Computed values

When TiTaMoGa in P4mm is calculated with r²SCAN, the n(Ti 3d) per atom summed over filled states is 2.8, the barycentre of the filled part of the Ti 3d band referenced to the Fermi energy is -1.80 eV, the n(Ta 5d) per atom summed over filled states is 4.0, the barycentre of the filled part of the Ta 5d band referenced to the Fermi energy is -2.34 eV, the n(Mo 4d) per atom summed over filled states is 5.4 and the barycentre of the filled part of the Mo 4d band referenced to the Fermi energy is -2.16 eV.
When TaNb14Ge in P4/mmm is calculated with r²SCAN, the n(Ge 4p) per atom summed over filled states is 2.9 and the barycentre of the filled part of the Ge 4p band referenced to the Fermi energy is -3.38 eV.
When YIrBN in P4/nmm is calculated with r²SCAN, the n(N 2p) per atom summed over filled states is 4.1 and the barycentre of the filled part of the N 2p band referenced to the Fermi energy is -4.33 eV.
We ran r2SCAN+rVV10 on Ba5Ge2Br2 in Cmce and found that its n(Br 4p) per atom summed over filled states is 5.8 and its VBM-referenced center of mass of the occupied Br 4p partial DOS is -5.35 eV.
When Sn4SbSe7 in Cm is calculated with r2SCAN+rVV10, the n(Sn 5s) per atom summed over filled states is 1.7, the barycentre of the filled part of the Sn 5s band referenced to the Fermi energy is -6.59 eV, the n(Sn 5p) per atom summed over filled states is 1.9, the n(Sb 5s) per atom summed over filled states is 1.9, the barycentre of the filled part of the Sb 5s band referenced to the Fermi energy is -8.95 eV and the n(Sb 5p) per atom summed over filled states is 2.5.
When Ti3Ni4As4 in Pm is calculated with r²SCAN, the n(Ti 3d) per atom summed over filled states is 3.0, the barycentre of the filled part of the Ti 3d band referenced to the Fermi energy is -2.39 eV, the n(Ni 3d) per atom summed over filled states is 8.9, the barycentre of the filled part of the Ni 3d band referenced to the Fermi energy is -2.40 eV, the n(As 4s) per atom summed over filled states is 1.6 and the barycentre of the filled part of the As 4s band referenced to the Fermi energy is -12.33 eV.
When Mg4Rh3Ag in R-3m is calculated with r²SCAN, the n(Rh 4d) per atom summed over filled states is 8.9, the barycentre of the filled part of the Rh 4d band referenced to the Fermi energy is -1.76 eV, the n(Ag 4d) per atom summed over filled states is 9.9 and the barycentre of the filled part of the Ag 4d band referenced to the Fermi energy is -5.39 eV.
We ran r²SCAN on Ag4Au2Ga in Cmmm and found that its n(Ag 4d) per atom summed over filled states is 9.9, its barycentre of the filled part of the Ag 4d band referenced to the Fermi energy is -4.69 eV, its n(Au 5d) per atom summed over filled states is 9.7, its barycentre of the filled part of the Au 5d band referenced to the Fermi energy is -4.90 eV, its n(Ga 4s) per atom summed over filled states is 1.5 and its barycentre of the filled part of the Ga 4s band referenced to the Fermi energy is -6.83 eV.
We ran r²SCAN on Ce3Al4Si6 in P-3m1 and found that its n(Ce 5d) per atom summed over filled states is 2.3, its barycentre of the filled part of the Ce 5d band referenced to the Fermi energy is -2.71 eV, its n(Ce 4f) per atom summed over filled states is 1.2, its barycentre of the filled part of the Ce 4f band referenced to the Fermi energy is -0.43 eV, its n(Al 3p) per atom summed over filled states is 1.9 and its barycentre of the filled part of the Al 3p band referenced to the Fermi energy is -4.72 eV.
When Ba2NiPt4Sb3 in P-4m2 is calculated with r²SCAN, the n(Ba 5p) per atom summed over filled states is 6.0, the barycentre of the filled part of the Ba 5p band referenced to the Fermi energy is -13.35 eV, the n(Ni 3d) per atom summed over filled states is 8.8, the barycentre of the filled part of the Ni 3d band referenced to the Fermi energy is -1.90 eV, the n(Pt 5d) per atom summed over filled states is 9.2 and the barycentre of the filled part of the Pt 5d band referenced to the Fermi energy is -3.33 eV.
When CsAg2CeF8 in I422 is calculated with r²SCAN, the n(Cs 5p) per atom summed over filled states is 6.0, the barycentre of the filled part of the Cs 5p band referenced to the Fermi energy is -6.10 eV, the n(Ag 4d) per atom summed over filled states is 9.5, the barycentre of the filled part of the Ag 4d band referenced to the Fermi energy is -2.27 eV, the n(Ce 5d) per atom summed over filled states is 1.1 and the barycentre of the filled part of the Ce 5d band referenced to the Fermi energy is -4.57 eV.
We ran r2SCAN+rVV10 on CuHgSCl in Pbam and found that its n(Cu 3d) per atom summed over filled states is 9.8, its VBM-referenced center of mass of the occupied Cu 3d partial DOS is -1.66 eV, its n(Hg 5d) per atom summed over filled states is 9.9, its VBM-referenced center of mass of the occupied Hg 5d partial DOS is -7.43 eV, its n(S 3p) per atom summed over filled states is 4.8 and its VBM-referenced center of mass of the occupied S 3p partial DOS is -4.47 eV.
When LaNi2Ag3 in P6/mmm is calculated with r²SCAN, the n(Ag 4d) per atom summed over filled states is 9.8 and the barycentre of the filled part of the Ag 4d band referenced to the Fermi energy is -5.21 eV.
We ran r²SCAN on BaLaScO4 in I4mm and found that its n(Sc 3d) per atom summed over filled states is 1.2, its VBM-referenced center of mass of the occupied Sc 3d partial DOS is -2.33 eV, its n(O 2p) per atom summed over filled states is 5.0 and its VBM-referenced center of mass of the occupied O 2p partial DOS is -1.51 eV.
When Ti4AlAsN2 in P-6m2 is calculated with r²SCAN, the n(As 4p) per atom summed over filled states is 3.6, the barycentre of the filled part of the As 4p band referenced to the Fermi energy is -3.92 eV, the n(N 2p) per atom summed over filled states is 4.1 and the barycentre of the filled part of the N 2p band referenced to the Fermi energy is -5.56 eV.
When Zr2TiInO in P4/mmm is calculated with r²SCAN, the n(Zr 4d) per atom summed over filled states is 3.1, the barycentre of the filled part of the Zr 4d band referenced to the Fermi energy is -2.01 eV, the n(Ti 3d) per atom summed over filled states is 2.7, the barycentre of the filled part of the Ti 3d band referenced to the Fermi energy is -1.71 eV, the n(In 5s) per atom summed over filled states is 1.1 and the barycentre of the filled part of the In 5s band referenced to the Fermi energy is -6.55 eV.
We ran r²SCAN on ScPdPtAl in F-43m and found that its n(Sc 3d) per atom summed over filled states is 1.8, its barycentre of the filled part of the Sc 3d band referenced to the Fermi energy is -3.09 eV, its n(Pd 4d) per atom summed over filled states is 9.3, its barycentre of the filled part of the Pd 4d band referenced to the Fermi energy is -3.66 eV, its n(Pt 5d) per atom summed over filled states is 9.0 and its barycentre of the filled part of the Pt 5d band referenced to the Fermi energy is -3.95 eV.
When Li2PbO3 (lithium metaplumbate) in C2/c is calculated with r²SCAN, the n(Pb 6s) per atom summed over filled states is 0.9, the VBM-referenced center of mass of the occupied Pb 6s partial DOS is -6.49 eV, the n(Pb 6p) per atom summed over filled states is 0.9, the VBM-referenced center of mass of the occupied Pb 6p partial DOS is -2.97 eV, the n(O 2p) per atom summed over filled states is 5.0 and the VBM-referenced center of mass of the occupied O 2p partial DOS is -1.47 eV.
We ran r²SCAN on Y2IrAu in Fm-3m and found that its n(Y 4d) per atom summed over filled states is 2.1, its barycentre of the filled part of the Y 4d band referenced to the Fermi energy is -2.80 eV, its n(Ir 5d) per atom summed over filled states is 8.2, its barycentre of the filled part of the Ir 5d band referenced to the Fermi energy is -2.37 eV, its n(Au 5d) per atom summed over filled states is 9.6 and its barycentre of the filled part of the Au 5d band referenced to the Fermi energy is -5.28 eV.
We ran r²SCAN on ThCN in C2/m and found that its n(Th 6d) per atom summed over filled states is 1.9, its VBM-referenced center of mass of the occupied Th 6d partial DOS is -3.04 eV, its n(Th 5f) per atom summed over filled states is 0.6, its VBM-referenced center of mass of the occupied Th 5f partial DOS is -1.73 eV, its n(C 2p) per atom summed over filled states is 2.8 and its VBM-referenced center of mass of the occupied C 2p partial DOS is -3.25 eV.
We ran r²SCAN on Ba6Au5 in Immm and found that its n(Ba 5p) per atom summed over filled states is 6.0, its barycentre of the filled part of the Ba 5p band referenced to the Fermi energy is -14.44 eV, its n(Au 5d) per atom summed over filled states is 9.8 and its barycentre of the filled part of the Au 5d band referenced to the Fermi energy is -4.62 eV.
When LaCu2Al5 in Immm is calculated with r²SCAN, the n(Al 3p) per atom summed over filled states is 2.3 and the barycentre of the filled part of the Al 3p band referenced to the Fermi energy is -3.72 eV.
When Ag6(BO4)(SO4) in I41/amd is calculated with r²SCAN, the n(Ag 4d) per atom summed over filled states is 9.8, the barycentre of the filled part of the Ag 4d band referenced to the Fermi energy is -3.14 eV, the n(B 2p) per atom summed over filled states is 1.0, the barycentre of the filled part of the B 2p band referenced to the Fermi energy is -5.99 eV, the n(S 3p) per atom summed over filled states is 1.2 and the barycentre of the filled part of the S 3p band referenced to the Fermi energy is -8.14 eV.
We ran r²SCAN on CeIrSn in P-62m and found that its n(Sn 5s) per atom summed over filled states is 1.3, its barycentre of the filled part of the Sn 5s band referenced to the Fermi energy is -7.83 eV, its n(Sn 5p) per atom summed over filled states is 2.6 and its barycentre of the filled part of the Sn 5p band referenced to the Fermi energy is -3.02 eV.